Calculated properties

| formula | space group | case | method | remark | substitution energy E_sub [eV] |
|---|---|---|---|---|---|
| CuPSe | Pnma | Ni substitutional on Cu, substitution level 1/8 | r²SCAN-L | doubtful: it includes the strain energy of another functional's geometry | 0.17 |
| Rb2PdF5 | P4/mmm | Br substitutional on F (6-fold site), substitution level 1/20 | SevenNet-l3i5 (machine-learned potential) | - | 2.28 |
| Sc4Rh7Ge6 | Im-3m | Si substitutional on Ge, substitution level 1/12 | DFT-HSE06 | - | -0.40 |
| AlB2-type niobium diboride | - | Ni substitutional on Nb, substitution level 1/8 | DFT-HSE06 | doubtful: it includes the strain energy of another functional's geometry | 2.41 |
| Mo4S4Se3Te | P1 | P substitutional on S (site 1 of 4), substitution level 1/8 | HSE06+D3(BJ) | - | 1.53 |
| Ru3CoRh2Al6 | Cmmm | Pt substituting for Co, 1 in 4 | SOGGA | - | -1.27 |
| Ba2CuO3 | Immm | Hf substitutional on Cu, substitution level 1/5 | DFT-r2SCAN | doubtful: two programs disagree under PBEsol | -4.89 |
| V2SiO5 | I41/amd | Cd substitutional on vanadium, substitution level 1/8 | DFT-HSE06 | doubtful: it includes the strain energy of another functional's geometry | 4.66 |
| AgZn2Ga | P4/mmm | Al substitutional on Zn, substitution level 1/16 | PET-OMat-S (machine-learned potential) | - | 0.09 |
| Pb2Cd2S3Se | R-3m | Sb substitutional on Se, substitution level 1/4 | DFT-r2SCAN | - | 2.34 |
| Sr2Pd4CuSn3 | P-4m2 | In substitutional on Pd (site 1 of 3), substitution level 1/16 | DFT-PBEsol | - | 0.90 |
| 2H-chromium disulfide | P63/mmc | Al substitutional on Cr, substitution level 1/8 | r²SCAN+rVV10 | doubtful: it relaxed to a cell whose proportions differ from the given one's by over 8% | 1.27 |